Mn2CoB2 [Cmmm]
functional: r2SCAN
DOS at EF: 0.34 per eV per atom